Calculated properties

Crystal	Space group	System	Theory	Remark	Result
amorphous indium-zinc oxide (1:2 In:Zn)	-	O atom (neighbours Zn at 1.95 Å (which has 4 O), Zn at 2.03 Å (5 O), In at 2.11 Å (4 O), In at 2.23 Å (6 O); 3.04 Å from the defect) at an O vacancy (charge +1; the missing O was bonded to 2 In and 2 Zn; nearest metals In at 2.0 Å, Zn at 2.3 Å, Zn at 2.5 Å, In at 2.7 Å and Zn at 3.2 Å)	LAK on r²SCAN geometries	not checked against measurements; a learned potential made the glass; it may ionize in a larger cell; this form is never the stable one in HSE06	¹⁷O isotropic hfcc -51.9 MHz; smallest-magnitude principal value of the ¹⁷O hyperfine tensor -41.2 MHz; principal value of A(¹⁷O) with the second-largest magnitude -41.5 MHz; ¹⁷O hyperfine principal value (largest in magnitude) -73.1 MHz
amorphous indium-gallium oxide (1:5 In:Ga)	-	Ga atom (with a share of the trapped electrons; neighbours O at 1.88, 1.91 and 2.07 Å; nearest metal In at 2.81 Å; 1.28 Å from the defect) at an O vacancy (charge 0; the missing O was bonded to 1 In and 3 Ga; nearest metals Ga at 1.3 Å, In at 2.2 Å, Ga at 2.4 Å, Ga at 3.0 Å and In at 3.5 Å)	DFT-r2SCAN	a learned potential made the glass	change in atomic-sphere s occupancy Δns (same atom, with the defect minus without) 0.16
cubic Cu (copper)	Fm-3m, cubic	N-O interstitial pair, 3.71 Å pair in a 108-site cell, first shells of 6 Cu for N and 6 Cu for O, 1 host atom common to both	RPBE on rescaled r²SCAN geometries	not checked against measurements	Eb (positive if bound) 0.078 eV
ceria (cerium dioxide)	-	Al in an interstitial position	DFT-r2SCAN	a lower state may be missing	unpaired electron count at charge +3 0.0; unpaired electron count at charge +2 1
amorphous Si3N4 with 4.3 NH2 and 4.3 NH per nm²	-	full inhibitor layer of CF3C2H4SH (bound by CF3C2H4SH + NH2* → C3H4SF3* + NH3), 1.16 nm² cell, 3.4 molecules per nm²	rev-vdW-DF2//r²SCAN+rVV10	r2SCAN+rVV10 missed its lab check on layers' densities and losses; one patch of a glass that a learned potential made; the slab has a lower form; this layer may not form	layer-averaged reaction energy per molecule -0.28 eV; reaction energy for re-adsorption of the most weakly bound molecule -0.16 eV
N on O's site in amorphous In-Ga-Zn oxide (In:Ga:Zn = 1:1:2)	-	at an O site originally bonded to Zn at 1.96 Å, Zn at 1.97 Å, Zn at 2.12 Å, In at 2.17 Å	DFT-r2SCAN	a learned potential made the glass; not checked against measurements, and a related check on crystals missed; a single hole may be bound too weakly; one site in one model	(-1/0) level's depth below the conduction band minimum 0.43 eV; (-1/0) level relative to the valence band maximum 0.85 eV
shorted FeCAP made of (001)-oriented Pca21 Hf0.5Zr0.5O2 and (111)-oriented, titanium-terminated TiN electrodes	-	8 cation planes thick, ordered alloy, rock-salt TiN strained to fit the film, abrupt single-domain model, polarization counted from cubic fluorite, with 1/6 O removed for each outermost cation at its top interface, polarized away from the top interface, planes counted from the interface that the polarization points away from	r²SCAN+rVV10	not checked against measurements; the film became distorted at an interface	mean cation Bader charge q_Bader in cation plane 7 2.54 e; mean cation Bader charge q_Bader in cation plane 8 1.96 e
cyclo[CH(SiI)CHCHCHCH] adsorbed on the Si-terminated (112) surface of tetragonal WSi2	-	-	optB88-vdW//rev-vdW-DF2	the same calculation in rev-vdW-DF2 missed its lab check	formation energy relative to HI(g), SiH4(g), CH4(g) and H2(g) 3.16 eV
free-standing (101) slab of polar orthorhombic (Pca21) Hf0.5Zr0.5O2 with 6 cation layers	-	c as the polar axis, Hf layers alternating with Zr layers, 37 Å² surface cell with 1 H⁺ bound to the negative side and 1 OH⁻ to the positive side	r²SCAN+rVV10	not checked against measurements	tensile surface stress along the 5.04 Å in-plane lattice vector (compression negative) 0.61 N/m; surface stress f⊥ (perpendicular to the 5.04 Å cell edge, positive for tension) 5.43 N/m; unsigned shear surface stress along the cell's 5.04 Å side 1.49 N/m
gas-phase dissociation MoCp(allyl)(CO)2 → MoCp(CO)2 + allyl	-	-	B2GP-PLYP-D3(BJ)//ωB97X-D3(BJ)	not checked against measurements	dissociation energy at 0 K 3.69 eV
low-density amorphous structure of InGaZnO4 at 5.53 grams per cubic centimetre	-	In atom (with a share of the trapped electrons; neighbours O at 2.15, 2.16, 2.21 and 2.23 Å; nearest metal In at 2.89 Å; 2.04 Å from the defect) at an O vacancy (charge 0; the missing O was bonded to 2 In and 1 Ga; nearest metals In at 1.9 Å, In at 2.0 Å, Ga at 2.9 Å, Zn at 3.9 Å and Zn at 4.0 Å)	LAK ΔSCF on r²SCAN geometries	not checked against measurements; a learned potential made the glass	XPS chemical shift ΔEb of the In 3d level relative to its mean in the defect-free film -0.32 eV
amorphous Al2O3 with 7.2×10¹⁴ OH/cm²	-	reaction PH3 → PH2* + H* (with the H going to the surface's O), 1.11 nm² of surface per supercell	r²SCAN+rVV10	this method missed its lab check on barriers; includes a surface proton's move; one patch of a glass that a learned potential made; other bonds change too; the slab has a lower form	transition-state energy relative to the adsorbed state 1.32 eV
two H trapped at one O vacancy in amorphous In–Ga–Zn–O with an In:Ga:Zn cation ratio of 3:1:1	-	no. of sampled sites that can trap electrons: 7, Fermi level position: CBM	HSE06 (relaxed in HSE06)	a learned potential made the glass; not checked against measurements	fraction of sites with stable charge state +2 100 %
prereaction complex for gas-phase formation of RhH(SiHCl2)Cl(CO)2 from RhCl(CO)2 and SiH2Cl2 by oxidative addition (OA)	-	singlet spin state	PBE0-D3(BJ)//ωB97X-D3(BJ)	not checked against measurements	enthalpy minus the summed enthalpies of the isolated reactants, all at 298 K -74.5 kJ/mol
Mo(110) with 0.9 Cl/nm² on the terrace	-	etch step *MoCl + *Cl → MoCl2(g) (the Mo is an adatom, and takes Cl from the terrace), periodic surface cell, 1.12 nm² in area	r²SCAN+rVV10	not checked against measurements; the initial surface has a lower form	E(adsorbed product, lowest form found) − E(reactant state) -0.09 eV
GaAs (gallium arsenide)	F-43m, cubic	ordered alloy with silicon at a site fraction x = 1/8 on the gallium sublattice, neutral Ga7SiAs8 supercell, space group F-43m, uniaxial tension along [111], all other stress components relaxed	DFT-r2SCAN	-	lateral strain in the [1-10] direction at 1% elongation -0.3 %; lateral strain in the [1-10] direction at 2.5% elongation -0.6 %; lateral strain in the [1-10] direction at 5% elongation -1.1 %; lateral strain in the [1-10] direction at 7.5% elongation -1.5 %; lateral strain in the [1-10] direction at 10% elongation -1.8 %; lateral strain in the [1-10] direction at 12.5% elongation -2.0 %